Relaxed structures from a DFT study of an adlayer of NiCp on Al-terminated Ni2Al3(10-11)

They can include metastable forms and reference structures, such as a clean host or a free molecule. Learned potentials proposed many of the starting structures, and made any amorphous part.

A slab (Al96C10H10Ni50), relaxed in rev-vdW-DF2 with the first 80 atoms held:
166
Lattice="14.4624 0 0 -5.5086 13.3723 0 0 0 27.5" pbc="T T F"
Al 3.022 0.398 6
Al 11.372 2.069 6
Al 5.26 3.741 6
Al -0.852 5.412 6
Al 7.498 7.084 6
Al 1.386 8.755 6
Al 9.737 10.427 6
Al 3.625 12.099 6
Al 5.679 1.039 6.108
Al 8.526 1.554 6.054
Al -0.432 2.711 6.108
Al 2.414 3.226 6.054
Al 7.918 4.382 6.108
Al 10.764 4.897 6.054
Al 1.806 6.054 6.108
Al 4.652 6.569 6.054
Al 10.156 7.725 6.108
Al -1.46 8.24 6.054
Al 4.044 9.397 6.108
Al 6.891 9.912 6.054
Al -2.068 11.068 6.108
Al 0.779 11.583 6.054
Al 6.283 12.74 6.108
Al -5.333 13.255 6.054
Ni 1.365 1.507 7.418
Ni 9.716 3.178 7.418
Ni 3.604 4.85 7.418
Ni -2.508 6.521 7.418
Ni 5.842 8.193 7.418
Ni -0.27 9.864 7.418
Ni 8.081 11.536 7.418
Ni 1.969 13.207 7.418
Ni 10.133 0.478 7.528
Ni 4.022 2.149 7.528
Ni 12.372 3.821 7.528
Ni 6.26 5.492 7.528
Ni 0.148 7.164 7.528
Ni 8.498 8.835 7.528
Ni 2.386 10.507 7.528
Ni -3.725 12.178 7.528
Al 5.819 0.945 8.839
Al -0.292 2.617 8.839
Al 8.058 4.288 8.839
Al 1.946 5.96 8.839
Al 10.296 7.631 8.839
Al 4.184 9.303 8.839
Al -1.928 10.974 8.839
Al 6.423 12.646 8.839
Al 2.973 0.43 8.892
Al 8.477 1.587 8.946
Al 11.324 2.102 8.892
Al 2.365 3.258 8.946
Al 5.212 3.773 8.892
Al 10.716 4.929 8.946
Al -0.9 5.445 8.892
Al 4.604 6.601 8.946
Al 7.45 7.116 8.892
Al -1.508 8.273 8.946
Al 1.338 8.788 8.892
Al 6.843 9.944 8.946
Al 9.689 10.459 8.892
Al 0.73 11.616 8.946
Al 3.577 12.131 8.892
Al -5.381 13.287 8.946
Ni 10.275 0.383 10.257
Ni 4.163 2.054 10.257
Ni 12.514 3.726 10.257
Ni 6.402 5.397 10.257
Ni 0.29 7.069 10.257
Ni 8.64 8.74 10.257
Ni 2.529 10.412 10.257
Ni -3.583 12.083 10.257
Ni 12.932 1.025 10.366
Ni 6.82 2.696 10.366
Ni 0.708 4.368 10.366
Ni 9.058 6.04 10.366
Ni 2.946 7.711 10.366
Ni -3.166 9.383 10.366
Ni 5.185 11.054 10.366
Ni -0.927 12.726 10.366
Al 8.61 1.503 11.647
Al 2.5 3.167 11.644
Al 4.737 6.521 11.646
Al -1.377 8.178 11.645
Al 0.861 11.53 11.646
Al -5.25 13.193 11.645
Al 5.797 0.958 11.715
Al -0.322 2.639 11.726
Al 8.026 4.306 11.717
Al 10.855 4.837 11.663
Al 1.925 5.976 11.714
Al 10.261 7.656 11.724
Al 4.154 9.323 11.718
Al 6.977 9.852 11.666
Al -1.948 10.994 11.716
Al 6.39 12.664 11.717
Al 2.941 0.45 11.782
Al 11.29 2.126 11.786
Al 5.175 3.8 11.774
Al -0.928 5.463 11.796
Al 7.414 7.142 11.792
Al 1.3 8.811 11.773
Al 9.654 10.48 11.787
Al 3.536 12.159 11.778
Ni 13.104 0.916 13.158
Ni 6.984 2.588 13.189
Ni 9.628 3.233 13.24
Ni 0.894 4.241 13.183
Ni 9.229 5.925 13.19
Ni 3.103 7.588 13.191
Ni -2.993 9.273 13.16
Ni 5.355 10.952 13.22
Ni 7.989 11.586 13.237
Ni -0.75 12.596 13.217
Ni 1.293 1.54 13.296
Ni 3.539 4.917 13.279
Ni -2.589 6.573 13.257
Ni 5.748 8.262 13.255
Ni -0.346 9.912 13.277
Ni 1.89 13.276 13.292
Al 8.785 1.423 14.44
Al 2.702 3.044 14.421
Al 4.915 6.437 14.44
Al -1.238 8.064 14.442
Al 1.075 11.388 14.418
Al -5.129 13.065 14.445
Al 3.02 0.346 14.501
Al 5.584 1.107 14.459
Al 11.411 2.097 14.508
Al -0.435 2.707 14.493
Al 5.304 3.769 14.486
Al 7.896 4.422 14.499
Al 10.942 4.766 14.49
Al -0.867 5.357 14.527
Al 1.732 6.066 14.482
Al 7.54 7.122 14.522
Al 10.174 7.728 14.501
Al 1.387 8.715 14.486
Al 3.967 9.439 14.478
Al 7.077 9.789 14.496
Al 9.717 10.376 14.51
Al -2.141 11.073 14.482
Al 3.667 12.126 14.497
Al 6.277 12.795 14.503
Ni 12.493 3.732 16.001
Ni 8.629 8.759 16.003
H 11.027 1.887 17.712
C 11.682 2.755 17.711
C 11.265 4.123 17.69
H 10.233 4.472 17.682
C -2.025 4.943 17.75
C 7.972 7.716 17.741
C 7.39 9.022 17.709
H 6.326 9.247 17.704
C 8.453 9.98 17.735
H 8.338 11.062 17.725
H -0.732 1.84 17.83
C 13.109 2.732 17.779
C -0.888 4.084 17.805
H -1.999 6.031 17.758
H 7.429 6.773 17.766
H 10.121 7.064 17.849
C 9.393 7.87 17.783
C 9.689 9.269 17.782
H -3.782 9.715 17.816
H 0.15 4.404 17.857

A slab (Al96C10H10Ni50), relaxed in rev-vdW-DF2 with the first 80 atoms held:
166
Lattice="14.4624 0 0 -5.5086 13.3723 0 0 0 27.5" pbc="T T F"
Al 3.022 0.398 6
Al 11.372 2.069 6
Al 5.26 3.741 6
Al -0.852 5.412 6
Al 7.498 7.084 6
Al 1.386 8.755 6
Al 9.737 10.427 6
Al 3.625 12.099 6
Al 5.679 1.039 6.108
Al 8.526 1.554 6.054
Al -0.432 2.711 6.108
Al 2.414 3.226 6.054
Al 7.918 4.382 6.108
Al 10.764 4.897 6.054
Al 1.806 6.054 6.108
Al 4.652 6.569 6.054
Al 10.156 7.725 6.108
Al -1.46 8.24 6.054
Al 4.044 9.397 6.108
Al 6.891 9.912 6.054
Al -2.068 11.068 6.108
Al 0.779 11.583 6.054
Al 6.283 12.74 6.108
Al -5.333 13.255 6.054
Ni 1.365 1.507 7.418
Ni 9.716 3.178 7.418
Ni 3.604 4.85 7.418
Ni -2.508 6.521 7.418
Ni 5.842 8.193 7.418
Ni -0.27 9.864 7.418
Ni 8.081 11.536 7.418
Ni 1.969 13.207 7.418
Ni 10.133 0.478 7.528
Ni 4.022 2.149 7.528
Ni 12.372 3.821 7.528
Ni 6.26 5.492 7.528
Ni 0.148 7.164 7.528
Ni 8.498 8.835 7.528
Ni 2.386 10.507 7.528
Ni -3.725 12.178 7.528
Al 5.819 0.945 8.839
Al -0.292 2.617 8.839
Al 8.058 4.288 8.839
Al 1.946 5.96 8.839
Al 10.296 7.631 8.839
Al 4.184 9.303 8.839
Al -1.928 10.974 8.839
Al 6.423 12.646 8.839
Al 2.973 0.43 8.892
Al 8.477 1.587 8.946
Al 11.324 2.102 8.892
Al 2.365 3.258 8.946
Al 5.212 3.773 8.892
Al 10.716 4.929 8.946
Al -0.9 5.445 8.892
Al 4.604 6.601 8.946
Al 7.45 7.116 8.892
Al -1.508 8.273 8.946
Al 1.338 8.788 8.892
Al 6.843 9.944 8.946
Al 9.689 10.459 8.892
Al 0.73 11.616 8.946
Al 3.577 12.131 8.892
Al -5.381 13.287 8.946
Ni 10.275 0.383 10.257
Ni 4.163 2.054 10.257
Ni 12.514 3.726 10.257
Ni 6.402 5.397 10.257
Ni 0.29 7.069 10.257
Ni 8.64 8.74 10.257
Ni 2.529 10.412 10.257
Ni -3.583 12.083 10.257
Ni 12.932 1.025 10.366
Ni 6.82 2.696 10.366
Ni 0.708 4.368 10.366
Ni 9.058 6.04 10.366
Ni 2.946 7.711 10.366
Ni -3.166 9.383 10.366
Ni 5.185 11.054 10.366
Ni -0.927 12.726 10.366
Al 8.609 1.503 11.647
Al 2.499 3.167 11.645
Al 4.737 6.521 11.646
Al -1.377 8.178 11.645
Al 0.861 11.53 11.646
Al -5.25 13.193 11.646
Al 5.797 0.958 11.715
Al -0.322 2.639 11.726
Al 8.025 4.306 11.716
Al 10.856 4.836 11.662
Al 1.925 5.976 11.714
Al 10.26 7.656 11.725
Al 4.154 9.323 11.718
Al 6.976 9.852 11.666
Al -1.948 10.994 11.716
Al 6.391 12.664 11.717
Al 2.941 0.45 11.783
Al 11.29 2.125 11.786
Al 5.175 3.8 11.773
Al -0.929 5.463 11.795
Al 7.414 7.142 11.793
Al 1.3 8.811 11.774
Al 9.653 10.481 11.786
Al 3.537 12.159 11.779
Ni 13.104 0.917 13.16
Ni 6.985 2.588 13.19
Ni 9.627 3.233 13.238
Ni 0.894 4.241 13.185
Ni 9.229 5.924 13.185
Ni 3.104 7.588 13.191
Ni -2.993 9.273 13.159
Ni 5.355 10.952 13.219
Ni 7.989 11.584 13.241
Ni -0.751 12.595 13.217
Ni 1.292 1.541 13.296
Ni 3.538 4.916 13.279
Ni -2.589 6.574 13.255
Ni 5.749 8.262 13.255
Ni -0.346 9.912 13.278
Ni 1.89 13.276 13.293
Al 8.787 1.423 14.441
Al 2.701 3.043 14.423
Al 4.916 6.436 14.438
Al -1.238 8.064 14.441
Al 1.074 11.389 14.419
Al -5.13 13.065 14.446
Al 3.019 0.345 14.502
Al 5.584 1.106 14.459
Al 11.41 2.099 14.511
Al -0.437 2.708 14.494
Al 5.303 3.767 14.486
Al 7.895 4.424 14.498
Al 10.941 4.767 14.488
Al -0.868 5.358 14.525
Al 1.732 6.067 14.481
Al 7.542 7.121 14.522
Al 10.174 7.725 14.502
Al 1.388 8.716 14.486
Al 3.97 9.437 14.481
Al 7.076 9.788 14.497
Al 9.717 10.374 14.508
Al -2.142 11.072 14.484
Al 3.666 12.124 14.497
Al 6.275 12.796 14.502
Ni 12.488 3.738 16.001
Ni 8.63 8.75 16.003
C 11.96 2.621 17.738
H 10.148 3.946 17.701
C 11.232 3.85 17.713
C 12.177 4.925 17.738
H 11.941 5.987 17.734
H 6.646 7.536 17.735
C 7.55 8.14 17.732
C 7.608 9.57 17.673
C 8.985 9.958 17.72
H 6.753 10.245 17.664
H 9.364 10.978 17.719
H 11.528 1.623 17.755
H -0.292 2.219 17.837
C -1.108 2.936 17.774
C -0.975 4.361 17.779
H -0.042 4.917 17.816
C 8.887 7.648 17.81
C 9.774 8.771 17.802
H 9.177 6.602 17.871
H 10.86 8.733 17.861

A slab (Al96C15H15Ni51), relaxed in rev-vdW-DF2 with the first 80 atoms held:
177
Lattice="14.4624 0 0 -5.5086 13.3723 0 0 0 27.5" pbc="T T F"
Al 3.022 0.398 6
Al 11.372 2.069 6
Al 5.26 3.741 6
Al -0.852 5.412 6
Al 7.498 7.084 6
Al 1.386 8.755 6
Al 9.737 10.427 6
Al 3.625 12.099 6
Al 5.679 1.039 6.108
Al 8.526 1.554 6.054
Al -0.432 2.711 6.108
Al 2.414 3.226 6.054
Al 7.918 4.382 6.108
Al 10.764 4.897 6.054
Al 1.806 6.054 6.108
Al 4.652 6.569 6.054
Al 10.156 7.725 6.108
Al -1.46 8.24 6.054
Al 4.044 9.397 6.108
Al 6.891 9.912 6.054
Al -2.068 11.068 6.108
Al 0.779 11.583 6.054
Al 6.283 12.74 6.108
Al -5.333 13.255 6.054
Ni 1.365 1.507 7.418
Ni 9.716 3.178 7.418
Ni 3.604 4.85 7.418
Ni -2.508 6.521 7.418
Ni 5.842 8.193 7.418
Ni -0.27 9.864 7.418
Ni 8.081 11.536 7.418
Ni 1.969 13.207 7.418
Ni 10.133 0.478 7.528
Ni 4.022 2.149 7.528
Ni 12.372 3.821 7.528
Ni 6.26 5.492 7.528
Ni 0.148 7.164 7.528
Ni 8.498 8.835 7.528
Ni 2.386 10.507 7.528
Ni -3.725 12.178 7.528
Al 5.819 0.945 8.839
Al -0.292 2.617 8.839
Al 8.058 4.288 8.839
Al 1.946 5.96 8.839
Al 10.296 7.631 8.839
Al 4.184 9.303 8.839
Al -1.928 10.974 8.839
Al 6.423 12.646 8.839
Al 2.973 0.43 8.892
Al 8.477 1.587 8.946
Al 11.324 2.102 8.892
Al 2.365 3.258 8.946
Al 5.212 3.773 8.892
Al 10.716 4.929 8.946
Al -0.9 5.445 8.892
Al 4.604 6.601 8.946
Al 7.45 7.116 8.892
Al -1.508 8.273 8.946
Al 1.338 8.788 8.892
Al 6.843 9.944 8.946
Al 9.689 10.459 8.892
Al 0.73 11.616 8.946
Al 3.577 12.131 8.892
Al -5.381 13.287 8.946
Ni 10.275 0.383 10.257
Ni 4.163 2.054 10.257
Ni 12.514 3.726 10.257
Ni 6.402 5.397 10.257
Ni 0.29 7.069 10.257
Ni 8.64 8.74 10.257
Ni 2.529 10.412 10.257
Ni -3.583 12.083 10.257
Ni 12.932 1.025 10.366
Ni 6.82 2.696 10.366
Ni 0.708 4.368 10.366
Ni 9.058 6.04 10.366
Ni 2.946 7.711 10.366
Ni -3.166 9.383 10.366
Ni 5.185 11.054 10.366
Ni -0.927 12.726 10.366
Al 8.615 1.504 11.645
Al 2.499 3.169 11.643
Al -1.376 8.182 11.646
Al 6.97 9.855 11.645
Al 0.862 11.525 11.645
Al 5.798 0.957 11.711
Al -0.324 2.638 11.721
Al 8.019 4.314 11.728
Al 10.854 4.835 11.662
Al 1.922 5.981 11.715
Al 4.742 6.511 11.668
Al 10.269 7.65 11.712
Al 4.16 9.318 11.713
Al -1.959 10.998 11.728
Al 6.397 12.66 11.712
Al -5.241 13.193 11.665
Al 2.945 0.451 11.797
Al 11.293 2.123 11.795
Al 5.178 3.795 11.79
Al -0.936 5.468 11.779
Al 7.414 7.142 11.796
Al 1.303 8.811 11.779
Al 9.652 10.482 11.79
Al 3.539 12.158 11.768
Ni 0.873 4.259 13.145
Ni 13.107 0.908 13.188
Ni 6.98 2.572 13.166
Ni 3.521 4.903 13.248
Ni 9.233 5.935 13.193
Ni -2.595 6.577 13.231
Ni 3.111 7.59 13.218
Ni -3.002 9.27 13.164
Ni 5.349 10.953 13.176
Ni 7.986 11.578 13.248
Ni -0.741 12.61 13.192
Ni 1.294 1.568 13.262
Ni 9.635 3.236 13.257
Ni 5.755 8.261 13.265
Ni -0.347 9.901 13.295
Ni 1.899 13.266 13.27
Al 8.773 1.418 14.438
Al 2.652 3.077 14.442
Al -1.262 8.056 14.445
Al 7.135 9.747 14.44
Al 1.06 11.403 14.422
Al 3.011 0.357 14.531
Al 5.617 1.085 14.481
Al 11.419 2.106 14.529
Al -0.415 2.719 14.492
Al 5.294 3.767 14.516
Al 7.917 4.37 14.498
Al 10.956 4.784 14.486
Al -0.863 5.37 14.496
Al 1.753 6.036 14.496
Al 4.846 6.439 14.488
Al 7.489 7.041 14.53
Al 10.12 7.762 14.497
Al 1.382 8.703 14.5
Al 3.978 9.453 14.47
Al 9.766 10.447 14.519
Al -2.081 11.072 14.486
Al 3.663 12.116 14.475
Al 6.254 12.781 14.489
Al -5.151 13.121 14.484
Ni 12.508 3.749 15.999
Ni 6.383 5.399 16.004
Ni -3.611 12.094 16.002
H 1.11 0.897 17.737
H 4.305 4.303 17.698
C 11.677 4.745 17.683
C 5.247 4.847 17.718
C -1.363 4.891 17.702
H 10.957 5.562 17.665
H -0.816 5.831 17.691
C 5.397 6.27 17.673
C 6.796 6.568 17.737
H 4.589 6.999 17.657
H 8.529 12.031 17.73
C -4.845 12.064 17.735
C -4.036 13.243 17.739
H 3.705 0.131 17.785
C 12.607 2.632 17.814
H 10.38 2.906 17.768
C 11.374 3.347 17.755
H 0.275 3.365 17.831
C -0.789 3.586 17.779
C 6.548 4.268 17.806
C 7.505 5.33 17.818
H 7.239 7.561 17.754
H 10.179 9.888 17.774
H -1.73 10.796 17.82
C -3.975 10.931 17.754
C -2.627 11.41 17.766
C -2.665 12.84 17.76
H 12.712 1.551 17.876
H 6.771 3.204 17.856
H 8.583 5.217 17.896

A slab (Al96C15H15Ni51), relaxed in rev-vdW-DF2 with the first 80 atoms held:
177
Lattice="14.4624 0 0 -5.5086 13.3723 0 0 0 27.5" pbc="T T F"
Al 3.022 0.398 6
Al 11.372 2.069 6
Al 5.26 3.741 6
Al -0.852 5.412 6
Al 7.498 7.084 6
Al 1.386 8.755 6
Al 9.737 10.427 6
Al 3.625 12.099 6
Al 5.679 1.039 6.108
Al 8.526 1.554 6.054
Al -0.432 2.711 6.108
Al 2.414 3.226 6.054
Al 7.918 4.382 6.108
Al 10.764 4.897 6.054
Al 1.806 6.054 6.108
Al 4.652 6.569 6.054
Al 10.156 7.725 6.108
Al -1.46 8.24 6.054
Al 4.044 9.397 6.108
Al 6.891 9.912 6.054
Al -2.068 11.068 6.108
Al 0.779 11.583 6.054
Al 6.283 12.74 6.108
Al -5.333 13.255 6.054
Ni 1.365 1.507 7.418
Ni 9.716 3.178 7.418
Ni 3.604 4.85 7.418
Ni -2.508 6.521 7.418
Ni 5.842 8.193 7.418
Ni -0.27 9.864 7.418
Ni 8.081 11.536 7.418
Ni 1.969 13.207 7.418
Ni 10.133 0.478 7.528
Ni 4.022 2.149 7.528
Ni 12.372 3.821 7.528
Ni 6.26 5.492 7.528
Ni 0.148 7.164 7.528
Ni 8.498 8.835 7.528
Ni 2.386 10.507 7.528
Ni -3.725 12.178 7.528
Al 5.819 0.945 8.839
Al -0.292 2.617 8.839
Al 8.058 4.288 8.839
Al 1.946 5.96 8.839
Al 10.296 7.631 8.839
Al 4.184 9.303 8.839
Al -1.928 10.974 8.839
Al 6.423 12.646 8.839
Al 2.973 0.43 8.892
Al 8.477 1.587 8.946
Al 11.324 2.102 8.892
Al 2.365 3.258 8.946
Al 5.212 3.773 8.892
Al 10.716 4.929 8.946
Al -0.9 5.445 8.892
Al 4.604 6.601 8.946
Al 7.45 7.116 8.892
Al -1.508 8.273 8.946
Al 1.338 8.788 8.892
Al 6.843 9.944 8.946
Al 9.689 10.459 8.892
Al 0.73 11.616 8.946
Al 3.577 12.131 8.892
Al -5.381 13.287 8.946
Ni 10.275 0.383 10.257
Ni 4.163 2.054 10.257
Ni 12.514 3.726 10.257
Ni 6.402 5.397 10.257
Ni 0.29 7.069 10.257
Ni 8.64 8.74 10.257
Ni 2.529 10.412 10.257
Ni -3.583 12.083 10.257
Ni 12.932 1.025 10.366
Ni 6.82 2.696 10.366
Ni 0.708 4.368 10.366
Ni 9.058 6.04 10.366
Ni 2.946 7.711 10.366
Ni -3.166 9.383 10.366
Ni 5.185 11.054 10.366
Ni -0.927 12.726 10.366
Al 8.614 1.504 11.644
Al 2.499 3.168 11.644
Al -1.375 8.182 11.646
Al 6.97 9.856 11.644
Al 0.862 11.524 11.644
Al 5.798 0.958 11.711
Al -0.325 2.638 11.722
Al 8.019 4.313 11.727
Al 10.854 4.834 11.661
Al 1.923 5.98 11.714
Al 4.742 6.511 11.668
Al 10.269 7.65 11.71
Al 4.16 9.319 11.714
Al -1.96 10.999 11.73
Al 6.397 12.66 11.713
Al -5.241 13.193 11.664
Al 2.945 0.451 11.797
Al 11.292 2.123 11.793
Al 5.176 3.796 11.788
Al -0.936 5.468 11.78
Al 7.414 7.142 11.797
Al 1.303 8.81 11.779
Al 9.653 10.481 11.79
Al 3.539 12.158 11.768
Ni 0.872 4.259 13.146
Ni 13.107 0.908 13.187
Ni 6.979 2.571 13.167
Ni 3.521 4.904 13.249
Ni 9.234 5.935 13.191
Ni -2.596 6.577 13.23
Ni 3.111 7.589 13.218
Ni -3.001 9.269 13.163
Ni 5.349 10.952 13.175
Ni -0.74 12.61 13.188
Ni 1.294 1.567 13.265
Ni 9.633 3.235 13.255
Ni 5.755 8.262 13.264
Ni -0.346 9.9 13.296
Ni 7.989 11.578 13.25
Ni 1.9 13.266 13.27
Al 8.773 1.418 14.438
Al 2.65 3.079 14.443
Al -1.259 8.053 14.445
Al 7.137 9.746 14.438
Al 1.06 11.403 14.421
Al 3.014 0.356 14.53
Al 5.618 1.083 14.483
Al 11.417 2.104 14.526
Al -0.416 2.718 14.495
Al 5.293 3.766 14.514
Al 7.918 4.371 14.494
Al 10.953 4.783 14.485
Al -0.867 5.367 14.499
Al 1.75 6.038 14.494
Al 4.847 6.439 14.489
Al 7.489 7.042 14.531
Al 10.119 7.764 14.496
Al 1.384 8.703 14.5
Al 3.98 9.452 14.472
Al 9.77 10.448 14.518
Al -2.077 11.07 14.49
Al 3.664 12.116 14.474
Al 6.255 12.779 14.489
Al -5.151 13.123 14.483
Ni 12.497 3.747 15.999
Ni 6.39 5.401 16.003
Ni -3.604 12.093 16
H 14.382 0.093 17.64
H 2.481 0.988 17.718
H 10.223 3.349 17.738
C 11.289 3.564 17.741
H 4.769 3.693 17.712
C 5.495 4.504 17.715
C -1.156 4.699 17.729
C 11.887 4.864 17.703
H -0.419 5.499 17.737
H 11.358 5.815 17.683
C 5.195 5.903 17.687
H 4.199 6.344 17.68
C 6.432 6.62 17.747
H 8.934 10.758 17.715
C -4.662 11.416 17.72
C -4.694 12.847 17.66
C -3.343 13.319 17.72
H 12.203 1.518 17.835
C 12.337 2.597 17.789
H 0.111 2.847 17.842
C -0.877 3.297 17.778
H 7.453 3.415 17.84
C 6.914 4.358 17.789
C 7.493 5.666 17.81
H 6.543 7.702 17.754
C -3.298 11.009 17.812
C -2.483 12.183 17.812
H 8.554 5.898 17.866
H -2.942 9.983 17.874
H -1.397 12.21 17.877

A slab (Al96C15H15Ni51), relaxed in rev-vdW-DF2 with the first 80 atoms held:
177
Lattice="14.4624 0 0 -5.5086 13.3723 0 0 0 27.5" pbc="T T F"
Al 3.022 0.398 6
Al 11.372 2.069 6
Al 5.26 3.741 6
Al -0.852 5.412 6
Al 7.498 7.084 6
Al 1.386 8.755 6
Al 9.737 10.427 6
Al 3.625 12.099 6
Al 5.679 1.039 6.108
Al 8.526 1.554 6.054
Al -0.432 2.711 6.108
Al 2.414 3.226 6.054
Al 7.918 4.382 6.108
Al 10.764 4.897 6.054
Al 1.806 6.054 6.108
Al 4.652 6.569 6.054
Al 10.156 7.725 6.108
Al -1.46 8.24 6.054
Al 4.044 9.397 6.108
Al 6.891 9.912 6.054
Al -2.068 11.068 6.108
Al 0.779 11.583 6.054
Al 6.283 12.74 6.108
Al -5.333 13.255 6.054
Ni 1.365 1.507 7.418
Ni 9.716 3.178 7.418
Ni 3.604 4.85 7.418
Ni -2.508 6.521 7.418
Ni 5.842 8.193 7.418
Ni -0.27 9.864 7.418
Ni 8.081 11.536 7.418
Ni 1.969 13.207 7.418
Ni 10.133 0.478 7.528
Ni 4.022 2.149 7.528
Ni 12.372 3.821 7.528
Ni 6.26 5.492 7.528
Ni 0.148 7.164 7.528
Ni 8.498 8.835 7.528
Ni 2.386 10.507 7.528
Ni -3.725 12.178 7.528
Al 5.819 0.945 8.839
Al -0.292 2.617 8.839
Al 8.058 4.288 8.839
Al 1.946 5.96 8.839
Al 10.296 7.631 8.839
Al 4.184 9.303 8.839
Al -1.928 10.974 8.839
Al 6.423 12.646 8.839
Al 2.973 0.43 8.892
Al 8.477 1.587 8.946
Al 11.324 2.102 8.892
Al 2.365 3.258 8.946
Al 5.212 3.773 8.892
Al 10.716 4.929 8.946
Al -0.9 5.445 8.892
Al 4.604 6.601 8.946
Al 7.45 7.116 8.892
Al -1.508 8.273 8.946
Al 1.338 8.788 8.892
Al 6.843 9.944 8.946
Al 9.689 10.459 8.892
Al 0.73 11.616 8.946
Al 3.577 12.131 8.892
Al -5.381 13.287 8.946
Ni 10.275 0.383 10.257
Ni 4.163 2.054 10.257
Ni 12.514 3.726 10.257
Ni 6.402 5.397 10.257
Ni 0.29 7.069 10.257
Ni 8.64 8.74 10.257
Ni 2.529 10.412 10.257
Ni -3.583 12.083 10.257
Ni 12.932 1.025 10.366
Ni 6.82 2.696 10.366
Ni 0.708 4.368 10.366
Ni 9.058 6.04 10.366
Ni 2.946 7.711 10.366
Ni -3.166 9.383 10.366
Ni 5.185 11.054 10.366
Ni -0.927 12.726 10.366
Al 8.611 1.5 11.645
Al 2.499 3.168 11.644
Al 10.85 4.842 11.646
Al 6.973 9.86 11.644
Al 0.859 11.52 11.645
Al 5.8 0.96 11.711
Al -0.321 2.631 11.714
Al 8.024 4.309 11.728
Al 1.914 5.982 11.721
Al 4.745 6.507 11.665
Al 10.269 7.649 11.711
Al -1.368 8.182 11.661
Al 4.161 9.322 11.712
Al -1.966 11.001 11.729
Al 6.399 12.662 11.713
Al -5.246 13.194 11.667
Al 2.939 0.454 11.789
Al 11.289 2.126 11.779
Al 5.181 3.792 11.796
Al -0.935 5.469 11.779
Al 7.416 7.141 11.79
Al 1.307 8.808 11.795
Al 9.651 10.483 11.796
Al 3.537 12.155 11.768
Ni 0.871 4.257 13.145
Ni 13.106 0.919 13.217
Ni 1.284 1.563 13.249
Ni 6.997 2.567 13.192
Ni 9.224 5.931 13.164
Ni -2.593 6.58 13.231
Ni 3.121 7.593 13.187
Ni 5.767 8.264 13.248
Ni -3.003 9.261 13.191
Ni 5.341 10.941 13.176
Ni -0.751 12.625 13.167
Ni 9.652 3.236 13.295
Ni 3.519 4.892 13.263
Ni -0.355 9.918 13.257
Ni 7.984 11.59 13.265
Ni 1.888 13.249 13.269
Al 8.8 1.363 14.421
Al 2.639 3.063 14.444
Al 11.01 4.785 14.446
Al 7.137 9.747 14.439
Al 0.999 11.406 14.438
Al 3.011 0.356 14.515
Al 5.614 1.078 14.483
Al 11.42 2.094 14.5
Al -0.437 2.767 14.495
Al 5.293 3.764 14.529
Al 7.91 4.393 14.487
Al -0.817 5.44 14.496
Al 1.804 6.035 14.494
Al 4.845 6.451 14.483
Al 7.49 7.047 14.52
Al 10.107 7.745 14.495
Al -1.283 8.108 14.484
Al 1.371 8.699 14.528
Al 3.996 9.407 14.489
Al 9.773 10.452 14.531
Al -2.057 11.073 14.5
Al 3.623 12.056 14.474
Al 6.206 12.78 14.47
Al -5.141 13.126 14.487
Ni 6.382 5.417 16.001
Ni 0.263 7.07 15.998
Ni -3.596 12.098 16.004
H -0.007 0.211 17.627
H -2.035 7.763 17.64
H 2.589 0.991 17.692
C 5.839 4.308 17.739
H -1.187 5.196 17.693
C 5.134 5.552 17.717
H 4.053 5.672 17.708
C -0.552 6.078 17.701
C 6.099 6.608 17.741
C -0.996 7.437 17.669
H 5.881 7.674 17.736
C 0.156 8.283 17.744
H 0.155 9.371 17.748
H 8.887 10.876 17.737
C -4.682 11.495 17.734
C -4.649 12.924 17.654
C -3.279 13.337 17.706
H 5.389 3.318 17.757
H 8.041 3.863 17.83
C 7.24 4.597 17.773
C 7.399 6.018 17.777
C 0.874 6.086 17.79
H 8.343 6.557 17.808
C 1.311 7.448 17.819
C -3.337 11.028 17.833
C -2.47 12.165 17.815
H 1.509 5.204 17.854
H 2.341 7.793 17.886
H -3.028 9.989 17.914
H -1.384 12.145 17.882
